First-principles data

When manganese arsenide [F-43m] is calculated with DFT (r2SCAN), the ΔEf is -0.19 eV/atom. Measurements on MnAs (P63/mmc) find a formation enthalpy of -14 kcal/mol (298 K). When Ta2CrB2 [P4/mbm] is calculated with DFT-PBE, the magnetic moment is 0.00 μ_B/atom. We ran DFT (r2SCAN) on Ge3HfSn2O9 [P4mm] and found that its average electron effective mass is 0.49 mₑ. When AlGa3AsP3 [R3m] is calculated with GW (G0W0@PBEsol), the theoretical electronic band gap is 1.71 eV. We ran DFT-PBEsol on TiOHCl [Pmm2] ((001) plane strained biaxially by -0.8%) and found that its unit-cell edge length a is 2.940 Å, its lattice constant b is 2.964 Å, its lattice constant c is 5.454 Å, its theoretical density is 3.505 g/cm3, its nearest-neighbor distance averaged over all atoms is 1.639 Å and its shortest H–neighbor distance in the first coordination shell is 0.995 Å. When BiNbZr2H6 [Amm2] (at 1.5 GPa) is calculated with optB88-vdW, the density of electronic states g(E) within roughly 0.2 eV on either side of the Fermi level is 0.405 states/eV per atom. When a sheet of CrS2 is calculated with PET-OMat-S (machine-learned potential), the in-plane ⟨Y2D⟩ is 29.11 N/m. We ran DFT-PBE on Sc3GaO6 [R3] (at the lattice parameters of In3GaO6) and found that its nearest-neighbor distance averaged over all atoms is 2.072 Å and its Sc-site bond length averaged over the 6 nearest neighbours is 2.186 Å. We ran PET-OMAD-S (machine-learned potential) on SiGe [P6_3/mmc] and found that its V/N is 17.6 A^3/atom. When L12 Cu3Zn is calculated with SevenNet-l3i5 (machine-learned potential) (remark: without LO-TO splitting), the highest Γ-point phonon frequency is 240 cm^-1. We ran PET-MAD-S 1.6 (machine-learned potential) on TaNbO5 [P21/m] (-4.5% biaxial strain in the (001) plane, other dimensions held) and found that its strain-induced change in total energy is 81.98 meV per atom and its mean in-plane stress σ∥ (positive = tensile) is -24.97 GPa. When NaAsSeTe [R3m] is calculated with WC, the average electron effective mass is 0.12 mₑ.